According to LDA, Cl_Si (site 1 of 3) in orthorhombic BaSi2 in Pnma, No. 62 (6.25% Cl doping) (remark: doubtful) has a net spin magnetic moment per cell of 0.335 Bohr magnetons and a highest spin magnetic moment among all atomic sites of 0.024 Bohr magnetons. According to r²SCAN, Sn_Tl in cubic TlNaRb2F6 in Fm-3m, No. 225 (1 out of 4) (remark: doubtful) has a net spin magnetic moment per cell of 0.408 Bohr magnetons and a highest spin magnetic moment among all atomic sites of 0.033 Bohr magnetons. At the PBEsol+SOC level, Ir_Be in cubic BeTe in F-43m, No. 216 (1 out of 27) (remark: doubtful: the moment doesn't fit the electron count, so bands are partly filled on this k-mesh) shows a net spin magnetic moment per cell of 1.22 Bohr magnetons, a highest spin magnetic moment among all atomic sites of 0.569 Bohr magnetons and a maximum magnitude of the site-projected orbital moment of 0.257 Bohr magnetons. At the GGA-PBEsol level, a neutral As vacancy (site 3 of 3) in GaAl5PAs5 in R3 (24-atom cell) (remark: doubtful) shows a net spin magnetic moment per cell of 0.404 Bohr magnetons and a highest spin magnetic moment among all atomic sites of 0.031 Bohr magnetons. According to GGA-PBEsol, Zn substituting for Co (next to 9 Co and 3 Ir) in IrCo5 in P-62m (1 in 30) (remark: doubtful) has a net spin magnetic moment per cell of 46.87 Bohr magnetons. At the r²SCAN level, V_W^× in orthorhombic WMnO4 in Cmcm, No. 63 (36 atoms per supercell) (remark: not the ground state) shows a net spin magnetic moment per cell of 26 Bohr magnetons and a highest spin magnetic moment among all atomic sites of 4.267 Bohr magnetons. At the r2SCAN+rVV10 level, V_Ge^× in tetragonal La2GeMoO8 in I-4, No. 82 (48 atoms per supercell) shows a net spin magnetic moment per cell of 4 Bohr magnetons and a highest spin magnetic moment among all atomic sites of 0.797 Bohr magnetons. At the r²SCAN level, In_Sr in cubic double perovskite TaAlSr2O6 (12.5% In doping) shows a net spin magnetic moment per cell of 1 Bohr magnetons and a highest spin magnetic moment among all atomic sites of 0.474 Bohr magnetons.